When a (012) slab of OsRuRe in P21/m, #11 is calculated with r²SCAN, the surface energy is 3.6 J m⁻². We ran isotropic Eliashberg theory in r2SCAN on MoNb4SiP2 in I4/mcm, #140 (spin-orbit: if heavy) and found that its superconducting Tc within the isotropic approximation to Eliashberg theory is 1.4 K. When monoclinic samarium oxide (temperature: 300) is calculated with Boltzmann equation in r2SCAN, the r2SCAN average phonon linewidth-to-frequency ratio at 300 K is 9.6 %. When Ti2Sc2N3 in C2/m, #12 is calculated with r2SCAN, from the optical spectrum, the plasma frequency ωp of the free electrons is 2.65 eV. We ran r²SCAN on BiCu2O6P in Pnma, #62 (element: O, hole: whole) and found that its offset of the first spectral maximum above the first inflection is 0.4 eV. When As3Te2 in R-3m, #166 is calculated with optB86b-vdW, the formation enthalpy is 0.1 eV per atom. We ran r2SCAN+DMFT at 600 K with a fixed double counting on CoCu3 in P-6m2 (double counting: fixed, bands: r2scan, kelvin: 600) (remark: with mostly assumed scattering) and found that its paramagnetic DMFT electronic thermal conductivity at 600 K is 46.9 W/mK. We ran r2SCAN with the gap of HSE06, with independent particles on beta-tellurium trioxide and found that its largest principal refractive index in the long-wavelength limit is 2.08 and its effective single-oscillator energy is 7.3 eV.